According to r2SCAN, Pd2InSb (P21/c) has an electron occupation of the 4d subshell per palladium atom of 9.3, a DOS-weighted average of E − E<sub>F</sub> over occupied Pd 4d states of -3.51 eV, an electron occupation of the 5s subshell per indium atom of 1.2, a DOS-weighted average of E − E<sub>F</sub> over occupied In 5s states of -5.74 eV, an electron occupation of the 5p subshell per indium atom of 1.9 and a DOS-weighted average of E − E<sub>F</sub> over occupied In 5p states of -3.36 eV.
At the r2SCAN level, Cu<sub>11</sub>In<sub>9</sub> (P2/m, No. 10) shows an electron occupation of the 3d subshell per copper atom of 9.7, a DOS-weighted average of E − E<sub>F</sub> over occupied Cu 3d states of -3.46 eV, an electron occupation of the 5s subshell per indium atom of 1.2, a DOS-weighted average of E − E<sub>F</sub> over occupied In 5s states of -5.99 eV, an electron occupation of the 5p subshell per indium atom of 2.4 and a DOS-weighted average of E − E<sub>F</sub> over occupied In 5p states of -3.69 eV.
According to r2SCAN, Y3AgSnSe7 (P63) has an electron occupation of the 4p subshell per selenium atom of 4.7 and a VBM-referenced center of mass of the occupied Se 4p partial DOS of -2.29 eV.
According to r2SCAN, Ba<sub>2</sub>AgAu<sub>3</sub>Sn<sub>4</sub> (P-4m2, No. 115) has an electron occupation of the 5p subshell per barium atom of 6.0, a DOS-weighted average of E − E<sub>F</sub> over occupied Ba 5p states of -13.67 eV, an electron occupation of the 4d subshell per silver atom of 9.8, a DOS-weighted average of E − E<sub>F</sub> over occupied Ag 4d states of -4.96 eV, an electron occupation of the 5d subshell per gold atom of 9.7 and a DOS-weighted average of E − E<sub>F</sub> over occupied Au 5d states of -4.83 eV.